KYbSiS4 (P21) was studied in r2SCAN, where its F_vib(50 K) equals 40 meV/atom, its F_vib(100 K) equals 36 meV/atom, its F_vib(200 K) equals 17 meV/atom, its F_vib(298 K) equals -11 meV/atom, its F_vib(600 K) equals -138 meV/atom and its F_vib(1000 K) equals -364 meV/atom.
Ba2GeO4 (P21/c) was studied in r2SCAN, where its minimum germanium–oxygen bond distance d_min equals 1.75 Å and its minimum barium–oxygen bond distance d_min equals 2.55 Å.
Free holes in rhombohedral La₃BiTe₃ (R3̄) was studied in HSE06+SOC, where its largest ratio of power factor to scattering time at 300 K equals 6.5 ×10¹⁰ W/(m K² s), its largest ratio of power factor to scattering time at 600 K equals 13 ×10¹⁰ W/(m K² s) and its largest ratio of power factor to scattering time at 900 K equals 16 ×10¹⁰ W/(m K² s).
Within PBEsol on HSE06 bands+SOC, holes in Al4SbAs3 (P-43m) is found to have a total density-of-states effective mass at 300 K of 0.78 mₑ, an effective DOS N_eff (T = 300 K) of 1.7 ×10¹⁹ per cm³, a modeled Seebeck coefficient at a carrier concentration of 1 × 10¹⁸ cm⁻³ and 300 K of 400 μV K⁻¹, a modeled maximum power factor at 300 K of 20 μW/(cm K²), an ε∞ of 9.00 and a static dielectric constant of 10.9.
CdBe2Se3 (Fdd2) was studied in r2SCAN (remark: without LO-TO splitting), where its highest optical phonon frequency at Γ equals 531 cm-1.
orthorhombic SrSnOTe (Pnma) (at 600 K) was studied in r²SCAN+rVV10, where its third-order anharmonic force in classically sampled thermal configurations as a percent of the harmonic force equals 29, its Γ_4ph as a percentage of Γ_total for heat-carrying phonons equals 21 and its coherence contribution to lattice thermal conductivity in percent equals 28.
Within r²SCAN+U, rhombohedral MgMn₂SnO₆ (R3) (remark: without LO-TO splitting) is found to have a highest optical phonon frequency at Γ of 627 cm-1.
powellite (CaMoO₄) was studied in r2SCAN, where its dimensionless Fröhlich hole–LO-phonon coupling strength equals 4.6 and its Frohlich parameter (electron) equals 4.7.
Within r²SCAN+rVV10, orthorhombic C₁₂H₁₆CoN₂O₈ (Imm2) is found to have a wavenumber shift per unit pressure of the highest-lying mode of -9.7 cm-1/GPa, a mode Grüneisen parameter γ(ω_max) of -0.09 and a volumetric elastic modulus of 32 GPa.
Within r2SCAN, triclinic CrV₃Se₆ (P1̄) is found to have a computed band gap of 0.00 eV.
mitrofanovite Pt₃Te₄ (R3̄m) was studied in r2SCAN, where its Drude plasma frequency equals 4.1 eV, its rms Fermi velocity √⟨v_F²⟩ equals 0.71 ×10⁶ m/s, its spin-summed density of states at the Fermi energy equals 0.32 per eV per atom, its electron-phonon coupling parameter for transport equals 0.27, its median phonon energy weighted by α_tr²F(ω)/ω equals 11 meV and its phonon energy ħω below which 50% of the resistivity ρ(77 K) arises equals 9.3 meV.
wurtzite LaN (P63mc) was studied in r2SCAN, where its largest component of the Pockels tensor equals 9.11 pm/V, its (n³r)_max equals 149 pm/V and its maximum electro-optic figure of merit n³r/ε (ε along the field) equals 7.32 pm/V.
triclinic SmBO₃ was studied in r2SCAN (remark: 4f levels left out), where its computed band gap equals 5.81 eV.
Within r2SCAN, the Se 3d level in orthorhombic Sc₂TeSe₂ (Immm) (reference: 2H-NbSe2, in space group 194) is found to have a binding energy relative to the valence band maximum of 53.37 eV, a core-electron binding energy shift (ΔCEBE) of 0.27 eV, an initial-state component of the XPS chemical shift of -0.33 eV and a relaxation contribution to the binding energy shift of 0.61 eV.
Within r2SCAN, KMgP3O9 (P-6c2) (remark: signs depend on the cell's orientation) is found to have a SHG coefficient d22 of -0.23 pm/V.
orthorhombic BiO₂ (Pmc2₁) was studied in HSE06, where its ε∞ equals 4.99, its refractive index n equals 2.23, its Δn equals 0.235, its reflectivity below the band gap equals 0.145 and its optical polarizability equals 7.17 Å³ per formula unit.
NaH6TeO6F (R3) was studied in r²SCAN+rVV10 and r²SCAN, where its conduction-band Fröhlich electron–phonon coupling constant equals 2.94, its stabilisation energy of the electron polaron equals 221 meV, its conduction-band polaron mass equals 1.3 mₑ, its hole Fröhlich coupling constant equals 11.8 and its mean LO phonon frequency ωLO equals 72 meV.
cubic Ba₂AgBi (Fm3̄m) was studied in r²SCAN+rVV10, where its upper limit of the phonon spectrum equals 105 cm-1, its frequency of the uppermost LO branch as q → 0 equals 101 cm-1, its first moment of the normalized phonon density of states equals 63 cm-1, its Debye temperature from the mean lattice vibrational frequency equals 121 K, its max. phononic bandgap width equals 0 cm-1 and its zero-point vibrational energy (ZPVE) equals 11.8 meV/atom.
hexagonal Y₃MnInS₇ (P6₃) was studied in r2SCAN, where its 298 K rms displacement ⟨u_c²⟩^(1/2) of yttrium atoms equals 0.096 Å, its rms displacement of Y perpendicular to c at 298 K equals 0.098 Å, its 298 K rms displacement ⟨u_c²⟩^(1/2) of manganese atoms equals 0.101 Å, its rms displacement of Mn perpendicular to c at 298 K equals 0.106 Å, its 298 K rms displacement ⟨u_c²⟩^(1/2) of indium atoms equals 0.080 Å and its rms displacement of In perpendicular to c at 298 K equals 0.108 Å.
orthorhombic Sr₄FeSbO₈ (Cmmm) was studied in r²SCAN+U and HSE06 (remark: has imaginary modes), where its ε∞ equals 3.78, its ε0 − ε∞ equals 17.5, its refractive index n equals 1.94, its Δn equals 0.031, its reflectivity below the band gap equals 0.103 and its optical polarizability equals 22.7 Å³ per formula unit.
Within r2SCAN, CaGe2O5 (P-1) is found to have an upper limit of the phonon spectrum of 891 cm-1, a first moment of the normalized phonon density of states of 402 cm-1, a Debye temperature from the mean lattice vibrational frequency of 771 K, a max. phononic bandgap width of 51 cm-1, a zero-point vibrational energy (ZPVE) of 74.8 meV/atom and a constant-volume specific heat (Cv, 298 K) of 0.546 J/(g K).
Within r2SCAN, triclinic Li₂ZnW₂O₈ (P1̄) is found to have a F_vib(50 K) of 72 meV/atom, a F_vib(100 K) of 71 meV/atom, a F_vib(200 K) of 62 meV/atom, a F_vib(298 K) of 47 meV/atom, a F_vib(600 K) of -35 meV/atom and a F_vib(1000 K) of -199 meV/atom.
Electrons in SbO(AsO4) (P212121) was studied in HSE06+SOC, where its Seebeck coefficient at 300 K and a carrier concentration of 1e+18 cm⁻³ equals -379 μV K⁻¹, its Seebeck coefficient at 300 K and a carrier concentration of 1e+19 cm⁻³ equals -191 μV K⁻¹ and its Seebeck coefficient at 300 K and a carrier concentration of 1e+20 cm⁻³ equals -57 μV K⁻¹.
Within HSE06+SOC, trigonal ordered Hg₀.₅Cd₀.₅S (P3m1) is found to have an intrinsic thermopower at 900 K with a scattering rate proportional to the density of states of -630 μV K⁻¹.